Simulation summary

r2SCAN predicts that Mg1 N1 Sc3 (100) (Pm3̄m, #221) has a surface energy γ of 1.27 J m-2.

r2SCAN+rVV10 predicts that Bi2 Ca1 Na4 (011̄2) (R3̄m, #166) has a surface energy γ of 0.40 J m-2.

r2SCAN predicts that the (210) surface of Ba3SrSc2Ta2O12 (P42/mcm) has a surface energy γ of 1.37 J m-2.

r2SCAN predicts that the (01-18) surface of Ba2La2MgTi3O12 (R-3) has a surface energy γ of 1.13 J m-2.

r2SCAN+rVV10 gives Mg1 Sb4 Zn1 (110) (P2₁/c, #14) a surface energy γ of 0.41 J m-2.

r2SCAN+rVV10 gives B4 Cr1 Y1 (211) (Pbam, #55) a surface energy γ of 2.83 J m-2.

r2SCAN gives Rh1 Ta2 V1 (111) (Fm3̄m, #225) a surface energy γ of 3.04 J m-2.

r2SCAN+rVV10 predicts that Bi3 In4 (100) (Cmcm, #63) has a surface energy γ of 0.51 J m-2.